{"formula": "amorphous SiO2 film surface with an areal OH density of 4.1/nm²", "case": "reaction O-H* + AlMe2(OiPr) → O-AlMe(OiPr)* + CH4 (AlMe2(OiPr) = isopropoxodimethylaluminium) at a full inhibitor layer of acetic acid (bound by AcOH + OH* → C2H3O2* + H2O; 3.4 per nm²), 1.45 nm² cell, gas at 10 Pa", "xc": "transition-state theory on ωB97M-V//r²SCAN+rVV10", "remark": "not checked against measurements; an unconfirmed saddle; one patch of a glass that a learned potential made; the separated products may be too high; the slab has a lower form; with estimated vibrations", "log10 of the net rate per site in s⁻¹, ignoring competing reactions (150 °C)": -1.5, "log10 of the net rate per site in s⁻¹, ignoring competing reactions (250 °C)": -1.4, "log10 of the net rate per site in s⁻¹, ignoring competing reactions (350 °C)": -1.6}